Computed values

At the r2SCAN on r2SCAN+rVV10 geometries level, a surface O atom (bonded to H and Si, and to Hf of the adsorbate; level with the adsorbate-free surface's top heavy atom) beside the adsorbed product of the step Hf-O-H* + ZrCl4 → Hf-O-ZrCl3* + HCl (earlier: HfCl4 binds at O-H and loses Cl as HCl, then H2O replaces the grafted group's Cl with OH, releasing HCl (three times)) on hydroxylated α-cristobalite SiO2(101) (single silanols, 4.9 OH/nm²) (0.61 nm⁻² coverage) (remark: the product may have lower forms) shows a Bader atomic charge q(O) in the electronic ground state of -1.47 e and a Bader charge of O with the core hole (hole charge included) of -0.90 e.
According to r2SCAN-D4//ωB97X-D3(BJ), the gas-phase dissociation CHFBr → CHF + Br (remark: not checked against measurements) has a bond dissociation energy D_0 of 3.11 eV.
According to HSE06 on r2SCAN geometries, an O atom (bonded to 2 In and 1 Ga; to 1 In, 1 Ga and 1 Zn without the defect; 2.98 Å from the defect) at an O vacancy holding one H (charge +1; as H on metal; the missing O was bonded to 2 In and 1 Zn; nearest metals Zn at 2.1 Å, In at 2.1 Å, In at 2.1 Å, Ga at 3.0 Å and Zn at 3.5 Å) in amorphous InGaZnO4 (cooled at 3 K/ps) (remark: such values missed their lab check; a learned potential made the glass) has a ¹⁷O quadrupolar coupling constant C_Q of 5.84 MHz.
According to harmonic transition-state theory on r2SCAN+rVV10//rev-vdW-DF2, the elementary step CH2C(C)CC* + * → CH2CCC* + C* on Ru(0001) (remark: the same calculation in rev-vdW-DF2 missed its lab check on barriers) has a log10 kf(200 °C) in s⁻¹ of -0.6, a log10 kf(300 °C) in s⁻¹ of 1.9, a log10 kf(400 °C) in s⁻¹ of 3.7 and a log10 kb (s⁻¹ per site, unit coverages) at 300 °C of -0.9.
According to DFT-r2SCAN, an additional Sb atom in carbon-doped oxide (SiCOH) with one methyl per Si atom (net charge 0, mean of the cells) (remark: the glass is a bond-switching model) has a Bader charge of Sb at the start of migration of 0.58 e, a total spin magnetic moment at the initial NEB endpoint of 1 μ_B, a distance from Sb to its nearest atom at the start of migration of 1.87 Å and a host strain energy at the start of the migration path of 4.55 eV.
According to harmonic transition-state theory on optB88-vdW//rev-vdW-DF2, the reaction N2H4* + F* → NH2NH* + HF* on the Mo(321) surface (remark: the same calculation in rev-vdW-DF2 missed its lab check on barriers) has a base-10 logarithm of the per-site forward rate constant in s⁻¹ at 200 °C and unit coverages of -0.2, a base-10 logarithm of the per-site forward rate constant in s⁻¹ at 300 °C and unit coverages of 2.2, a base-10 logarithm of the per-site forward rate constant in s⁻¹ at 400 °C and unit coverages of 3.8 and a log10 kb (s⁻¹ per site, unit coverages) at 300 °C of 10.3.
At the r2SCAN+rVV10 level, polar orthorhombic (Pca21) ZrO2 with Y on 12.5% of the cation sites, Ge on 6.25% of the cation sites and compensating vacancies on 3.12% of the O sites (stress-free, one quasi-random Zr26Y4Ge2O62 cell, single domain, axis 1 the long one and 3 along the polarization as counted from fluorite) (remark: not checked against measurements; the polar phase is strongly distorted; functionals disagree widely) shows a piezoelectric tensor component d33 of -2.9 pm/V and an effective d33,f of a film clamped by its substrate, along c of -1.88 pm/V.
According to r2SCAN on r2SCAN+rVV10 geometries, an O atom (bonded to 2 Si of the surface) of reacted N2O (split into N2 (with no bond to the surface) and O (on Si)) on F/Si(100)-(2×1) (1 ML, one F per dimer atom) (0.85 nm⁻² coverage) (remark: other products may be lower) has a Bader atomic charge q(O) in the electronic ground state of -1.61 e, a Bader charge of O with the core hole (hole charge included) of -0.94 e and a ΔN_Bader of the adsorbate (core-hole state minus ground state, overestimates charge transfer) of 0.32.
According to PBEsol ΔSCF on r2SCAN+rVV10 geometries, an F atom (bonded to C; one of 6 alike) of intact adsorbed hexafluoroacetylacetone (enol) on fluorinated (-111) facet of m-HfO2 (θ_F = 18.3 nm⁻²) (0.76 nm⁻² coverage) (remark: its lab check passed, but had no case like this; the surface is metastable, as it has a lower form; a bond of the surface opens) has a F 1s core-electron binding energy (CEBE) from the adsorbate-free substrate's vacuum level on a scale anchored to one measured line of 694.29 eV.
At the ωB97M-V/SMD//B3LYP-D4 with no outer waters level, aqueous [Si(C4H4O5)(OH)2(H2O)] (trigonal bipyramidal, singlet, ligand bound by 1 alcohol O and 1 carboxyl O, protonated at carboxyl O; ligand, in any protonation state: L-malate) shows an IAO net charge q(Si) of 1.89 e, an intrinsic atomic orbital charge on the L-malate ligand of -1.14 e, an average OH ligand charge (IAO) of -0.49 e, a net charge on the water ligand from IAO population analysis of 0.22 e and an IAO charge on the most positive H of 0.451 e.
At the r2SCAN-D4//ωB97X-D3(BJ) level, the gas-phase dissociative ionization e⁻ + Ta(O)Me2 → Ta(O)Me + CH3⁺ + 2 e⁻ (remark: not checked against measurements) shows an Eth (thermochemical, 0 K) of 13.41 eV.
At the LAK on r2SCAN geometries level, an In atom (bonded to 5 O and 1 H; to 5 O without the defect; 1.98 Å from the defect) at interstitial H (charge -1; as H on metal; nearest metals In at 1.8 Å, In at 2.0 Å, Ga at 3.2 Å, In at 3.3 Å and Zn at 3.5 Å) in a-InGaZnO (In:Ga:Zn = 10:1:1) (remark: such values missed their lab check, which had only other elements; a learned potential made the glass; usually not the lowest form at this charge) shows a nuclear quadrupole interaction constant C_Q(¹¹⁵In) of -154 MHz.